Calculated properties

With rev-vdW-DF2, we obtain for the reaction CH3CH2OH* + Cl* → CH3CH2O* + HCl* on Ir(111) precovered with 7.8 Cl per nm² (1.03 nm² cell) (remark: this method missed its lab check on clean surfaces' barriers; the layer rearranges into a higher form than its reference, and a lower one may exist; the barrier may be too high, as the path starts above the reactants' lowest state; the search may have missed a lower arrangement of the layer) an activation barrier from the separately adsorbed reactants of 1.37 eV and a reverse activation barrier from the separately adsorbed products of 0.42 eV. Calculations on a C atom (bonded to H and 2 C; one of 5 alike) of intact adsorbed aniline on amorphous Al₂O₃ with a surface OH density of 7.2 nm⁻² (adsorption density 0.90 nm⁻²) with PBEsol ΔSCF on r²SCAN+rVV10 geometries (remark: not checked against measurements; one small patch, and a learned potential made the glass; the surface is metastable, as it has a lower form) yield a core-level C 1s binding-energy shift (relative to C bonded to H and 2 C in gaseous aniline, a mean over 5 such atoms) of 0.21 eV. With HSE06, we obtain for a-ZrO₂/a-SiO₂ interface with a nearby oxygen vacancy (5.7 Å deep in the a-ZrO₂ layer measured from interface 2, bonded to 3 Zr) (remark: one site in one model; this method missed its lab check; includes rebonding) a vertical level above valence band of amorphous ZrO2 (charge +1 to 0) of 4.57 eV, a relaxation energy after the vertical transition (charge +1 to 0) of 1.05 eV, a vertical level above valence band of amorphous ZrO2 (charge 0 to +1) of 2.30 eV, a relaxation energy after the vertical transition (charge 0 to +1) of 1.22 eV and a mass-weighted displacement ΔQ between the charge states (+1/0) of 5.7 amu^½ Å. Calculations on an F atom (bonded to Hf of the surface) of reacted F2 (split into 2 × F (on Hf)) on HfO₂ (amorphous, 6.7 surface F per nm²) (adsorption density 0.84 nm⁻²) with r²SCAN+rVV10 (remark: one small patch, and a learned potential made the glass; the surface is metastable, as it has a lower form; other products may be lower) yield a bond length F-Hf (to the surface) of 1.92 Å and a height above the adsorbate-free surface's top heavy atom of -1.5 Å. With r²SCAN molecular dynamics, we obtain for a recoil event initiated on the nitrogen sublattice of Si₃N₄ (β-Si₃N₄, 3-fold-axis site, 3-coordinated (Si), 182 atoms at 0 K, PKA along hexagonal [-0.96 1 -0.04 0.97], 15° from the nearest bonded-neighbour direction, 0.5 Å impact parameter on the Si atom 1.7 Å ahead, single MD trajectory, ER = 42.8 eV) a time of the highest potential energy of 53.3 fs, a distance of the struck atom from its site (at the highest potential energy) of 2.65 Å, a closest N-N approach in the cell of 1.19 Å, a closest N-Si approach in the cell of 1.05 Å and a closest Si-Si approach in the cell of 2.14 Å. Calculations on an O atom (in C3H9O4Si; bonded to O and Si; accepting an H bond from O) of the adsorbed product of the step O-SiHMe(OEt)* + O3 → O-SiMe(OEt)(OOOH)* (earlier: SiHMe(OEt)2 binds at O-H and loses OEt as EtOH) on hydroxylated α-cristobalite SiO₂(101) (single silanols, 4.9 OH/nm²) (adsorption density 0.61 nm⁻²) with PBEsol ΔSCF on r²SCAN+rVV10 geometries (remark: its lab check passed, but had no case like this; the product may have lower forms; less sure, as electrons probably drifted into a level that the hole pulls down) yield a core-level O 1s binding energy (from the vacuum level of the adsorbate-free surface, calibrated to one measured line) of 538.76 eV and a core-level O 1s binding-energy shift (relative to the substrate's own line) of 0.82 eV. Calculations on the reaction In(CH3)3(g) → In(CH3)2* + CH3* (dissociative adsorption) at the two atoms of one dimer (bare As and bare As) on clean AlAs(001)-c(4×4)β (the dimer is the middle one of its block, 1.28 nm² cell) with r²SCAN+rVV10 (remark: other bonds change too; the saddle covers only part of the step) yield a zero-point correction to the activation barrier (from the adsorbed state) of 0.02 eV and a zero-point correction to the transition-state energy (relative to the separated reactants) of 0.03 eV. Calculations on Au at the coincidence boundary between Mo (110) and TiN (001) (1 solute per 0.84 nm², 12:10 surface unit cell match, twist angle 26.2°, TiN strain -1.9% and -4.1%) with PBEsol (remark: the same calculation in r2SCAN missed its lab check; an idealized interface, with no sites tried inside the TiN; the fracture surfaces are metastable) yield a Rice-Wang change in the work of separation per solute atom (negative if embrittling) (solute on the Mo fracture surface) of -1.20 eV. Calculations on an In atom (bonded to 5 O at 2.07 to 2.19 Å) in amorphous In-Ga oxide (In:Ga = 2:1) (defect-free, quenched sample 6) with r²SCAN (remark: such values missed their lab check, which had only other elements; a learned potential made the glass) yield a quadrupole coupling C_Q of ¹¹⁵In of -203 MHz and a field-gradient asymmetry η of 0.58. With r²SCAN, we obtain for an In atom (bonded to 6 O at 2.02 to 2.62 Å) in amorphous indium zinc oxide with an atomic In:Zn ratio of 5:1 (quenched structure 3, no defects) (remark: such values missed their lab check, which had only other elements; a learned potential made the glass) a quadrupole coupling C_Q of ¹¹⁵In of -339 MHz and a field-gradient asymmetry η of 0.78. Calculations on Ti_3 on Si(111):CH₃, one CH₃ per outermost Si atom (adsorbed without reacting with the surface) with PBEsol (remark: the same calculation in r2SCAN+rVV10 missed its lab check; rests on an intact structure that is metastable against reacting with the surface) yield an energy of the heaped or upright form less the flat-lying form of -0.16 eV. With ωB97X-D3(BJ), we obtain for the gas-phase protolysis AlF3 + CH3SH → Al(CH3S)F2 + HF a Al-S distance (new bond in the first product) of 2.14 Å, a Al-S Mayer bond order (new bond in the first product) of 1.30, a Hirshfeld charge on the Al in the first product of 0.68 e, a H-F distance (new bond in the second product) of 0.93 Å and a H-F Mayer bond order (new bond in the second product) of 0.97. With BEEF-vdW on rescaled rev-vdW-DF2 geometries, we obtain for inward diffusion of C at the Ni/Si-terminated NiSi(010) surface (axes b < a < c, 1.7 C atoms/nm², from its most stable site up to 2.15 Å deep to that 2.15 to 4.3 Å deep) (remark: not checked against measurements; a host atom moved far off its site; the saddle leads to a state with a displaced host atom) an overall barrier (without zero-point energy) of 1.61 eV. With r²SCAN+rVV10, we obtain for the band of the bend of CH bonded to two C and Ru (the 5th highest in wavenumber of 7 such; one mode per cell) at the reacting site after the step C5H5* → C5H4* + H* (earlier: Cp is adsorbed alone) on bare ruthenium (0001) substrate (supercell cross-section 1.0 nm²) (remark: such values missed their lab check in r2SCAN+rVV10; the product may have lower forms) a harmonic wavenumber of 873 cm-1 and a harmonic wavenumber with D in place of H of 692 cm-1. Calculations on a gold atom occupying a zirconium lattice site (AuZr) in m-ZrO₂ (charge -3, atom: O with 3 Zr at 2.05 to 2.16 Å, 2.4 Å from the defect) with r²SCAN ΔSCF (remark: such values missed their lab check) yield a core-level O 1s binding-energy shift (relative to the same site in the perfect crystal) of -1.20 eV, a core-level O 1s binding-energy shift (relative to the mean over O's sites in the perfect crystal) of -0.97 eV, an initial-state part of the O 1s shift (relative to the same site in the perfect crystal) of -1.14 eV and a final-state (screening) part of the O 1s shift (relative to the same site in the perfect crystal) of -0.06 eV. Calculations on (0001)-oriented wurtzite Al₀.₆₇Sc₀.₃₃N between shorted (110)-oriented molybdenum electrodes (8 cation planes thick, ordered alloy with zigzag chains of the rarer cation, bcc Mo strained to fit the film, single domain, with In in place of all the outermost cations at its top interface, polarized away from the top interface, at the interface that the polarization points away from) with r²SCAN+rVV10 (remark: not checked against measurements; an interface reacted) yield a distance from the film's outermost cations to the electrode's first plane of 3.25 Å, a buckling of the electrode's first plane of 0.65 Å, a Bader charge of the nearer half of the electrode of 10.34 e/nm², a mean Bader charge of the film's outermost N of -1.26 e and a greatest height of the film's N beyond its outermost cations of 3.24 Å. With r²SCAN+rVV10 with spin–orbit coupling, we obtain for a vacancy of B beside O on N's site in free-standing monolayer h-BN (remark: the conduction band edge is a weakly bound state; such values missed their lab check) a transition level below conduction band (0/-1) of 2.85 eV. Calculations on a sulfur atom occupying an oxygen lattice site (SO) in monoclinic Ga₂O₃ (charge +1, spin 1/2, on the O site with 3 Ga at a mean 1.91 Å, about C1 symmetry, nucleus: Ga with 5 O at 1.92 to 2.12 Å and 1 S at 2.32 Å, 2.32 Å from the atom with the most spin) with r²SCAN on HSE06 geometries (remark: this charge is never the stable one; the isotropic part lacks core polarization; in a test radical the isotropic part was over 25% off the all-electron value) yield an isotropic ⁶⁹Ga hyperfine coupling a of -39.0 MHz and an axial ⁶⁹Ga hyperfine coupling b (A∥ = a + 2b) of -0.66 MHz. With rev-vdW-DF2 on r²SCAN+rVV10 geometries, we obtain for one Cd atom on a substrate-free 1T-SnS₂ single layer with an isolated S vacancy in the upper atomic plane of S (remark: the same calculation in r2SCAN+rVV10 missed its lab check; a lower state that displaces an atom of the sheet isn't counted) a binding energy (at its deepest site, against the free atom, positive if bound) of 0.63 eV and an energy relative to an adatom on the pristine sheet (at its deepest site) of -0.58 eV. With r²SCAN, we obtain for an O atom (bonded to 4 Zn; 3.70 Å from the defect) at interstitial H (charge +1; as a hydroxyl; nearest metals Zn at 2.2 Å, Zn at 2.3 Å, Zn at 2.5 Å, Zn at 2.7 Å and Zn at 2.7 Å) in amorphous In-Zn oxide (In:Zn = 1:3) (remark: not checked against measurements; a learned potential made the glass; without the cell's charged background, about 0.2 eV higher per unit of positive charge; with the core hole its sign may differ) an initial-state O 1s binding-energy shift (relative to its element's mean in the defect-free film) of 0.63 eV and an initial-state O 1s binding-energy shift (relative to the same atom without the defect) of 0.03 eV. Calculations on an O vacancy close to the o-HfO₂(100)/a-SiO₂ heterointerface (0.3 Å into the orthorhombic HfO2 from interface 1, total charge 0, reaction: the O vacancy + H2 → 2 H on its cations) with r²SCAN (remark: one path at one site in one model; the bonds that change differ from those named; only H's modes are counted; not checked against measurements) yield a zero-point correction to the forward barrier (with hydrogen) of 0.013 eV, a zero-point correction to the forward barrier (with deuterium) of 0.010 eV, a zero-point correction to the reverse barrier (with hydrogen) of -0.113 eV, a zero-point correction to the reverse barrier (with deuterium) of -0.080 eV, a zero-point correction to the reaction energy (with hydrogen) of 0.127 eV and a zero-point correction to the reaction energy (with deuterium) of 0.090 eV. Calculations on a-Al₂O₃/a-Si₃N₄ interface with a nearby nitrogen vacancy (3.1 Å deep in the a-Si₃N₄ layer measured from interface 2, bonded to 3 Si) with HSE06 (remark: one site in one model; a metastable level; this method missed its lab check; includes rebonding) yield a vertical level above valence band of amorphous Si3N4 (charge -1 to 0) of 0.40 eV, a relaxation energy after the vertical transition (charge -1 to 0) of 1.86 eV and a mass-weighted displacement ΔQ between the charge states (0/-1) of 8.7 amu^½ Å. Calculations on a Zn atom (bonded to 4 O; 3.73 Å from the defect) at interstitial H (charge +1; as a hydroxyl; nearest metals Ga at 2.4 Å, Zn at 2.6 Å, In at 2.7 Å, Ga at 3.2 Å and Zn at 3.3 Å) in InGaZnO₄ (amorphous, low density, 4.75 g/cm³) with HSE06 on r²SCAN geometries (remark: such values missed their lab check; a learned potential made the glass; includes a lasting rearrangement of the glass) yield a quadrupole coupling C_Q of ⁶⁷Zn of -14.4 MHz. Calculations on the aqueous cleavage of the Si-O bond of Si(OH)3-OPO(OH)2 (a cluster model of phosphosilicate glass) by H2F3⁻ (3 further explicit waters, etchant at 1 mol/L, associative path) with LC-ωPBE-D3(BJ)/SMD//B3LYP-D4 (remark: this method missed its lab check) yield a Gibbs energy barrier at 25 °C (largest rise from the reactants or any minimum reached first) of 41.0 kJ/mol and a log10 of the Eyring rate per bond in s⁻¹ (25 °C, 1 mol/L of etchant) of 5.6. Calculations on the step SiH₄* → SiH₃* + H* on hfac-precovered Rh(111) (1.3 hfac/nm²) (1.57 nm² cell, hfac: hexafluoroacetylacetonate) with r²SCAN+rVV10//rev-vdW-DF2 (remark: the same calculation in rev-vdW-DF2 missed its lab check on clean surfaces' barriers; no saddle, as the path falls straight to the products; the slab's lower magnetic state isn't used; further bonds break past the saddle) yield an energy of the proposed path's top above the separately adsorbed products of 3.22 eV and an energy of the proposed path's top relative to the gas-phase reactant of -0.15 eV. With ωB97M-V/C-PCM//B3LYP-D4, we obtain for the aqueous cleavage of the Si-O bond of Si(OSi(OH)3)2F-OSi(OH)3 (a cluster model of SiO2) by OH⁻ (associative attack at 1 molar etchant, with 3 more water molecules included explicitly) (remark: this method missed its lab check; no saddle was found, so a constrained structure stands in for it) a Gibbs energy of the first transition state relative to the separated reactants (Si-O forms, 25 °C) of -0.8 kJ/mol. Calculations on the elementary step SiBr₃N(CH₃)₂* + * → SiBr₂N(CH₃)₂* + Br* on Mo₅Si₃(110) with Si termination with harmonic transition-state theory on RPBE//rev-vdW-DF2 (remark: the reactant is unbound in this method, so this means little) yield a log10 of the forward rate constant in s⁻¹ (200 °C) of 5.7, a log10 of the forward rate constant in s⁻¹ (300 °C) of 6.9 and a log10 of the forward rate constant in s⁻¹ (400 °C) of 7.6. Calculations on Au on C's site in 3C-SiC (F-43m) (charge +1, no free-carrier scattering, 1e20 defects/cm³) with HSE06 (partly with r²SCAN force constants) + T-matrix and Boltzmann transport (remark: the same calculation in r2SCAN missed its lab check on dopants that give free carriers; the defect's scattering is probably a little low; rough, as its electronic state depends on the k-points; the force constants are rough) yield a lattice thermal conductivity at 200 K of 165 W/(m K), a lattice thermal conductivity at 400 K of 126 W/(m K) and a lattice thermal conductivity at 600 K of 101 W/(m K). With optB88-vdW on rev-vdW-DF2 geometries, we obtain for an ordered monolayer of the carboxylic acid C13H26O2 (R-COOH → RCOO* + ½ H2, R = dodecyl) on adsorbate-free Nb(110) surface (1-molecule cell, 4.34 molecules/nm²) (remark: this kind of calculation missed its lab check; such changes were mostly too negative; noisy by about 0.05 eV; a carboxylate has bent over, and binds through its carbon too) a change in work function on coating of -1.16 eV. Calculations on O vacancy with added N near the amorphous SiO₂/amorphous InGaZnO₄ interface (2.2 Å deep in a-InGaZnO₄, measured from interface 2) with HISS (remark: one site in one model; the glass itself may hold the carrier; the same calculation in HSE06 missed its lab check) yield a transition level above valence band of amorphous InGaZnO4 (0/-1) of 2.81 eV. Calculations on a W atom (bonded to 6 F, and to F of the surface) of intact adsorbed WF6 on AlN(0001), with three F for every four top Al atoms (coverage 1.00 per nm²) with HSE06 ΔSCF on r²SCAN+rVV10 geometries (remark: not checked against measurements; the slab has an unscreened polarization field; a bond of the surface opens; less sure, as electrons probably drifted into a level that the hole pulls down; less sure for a transition metal in a compound) yield a core-level W 4f7/2 binding-energy shift (relative to W bonded to 6 F in gaseous WF6) of -0.84 eV. Calculations on the reaction H2* → 2 H* on Al-terminated Al3Ta(110) precovered with 17.2 Al per nm² (1.4 nm² cell) with r²SCAN+rVV10//rev-vdW-DF2 (remark: the same calculation in rev-vdW-DF2 missed its lab check on clean surfaces' barriers; a stray imaginary mode, so a lower structure may lie near) yield an activation barrier from the adsorbed reactant of 1.18 eV.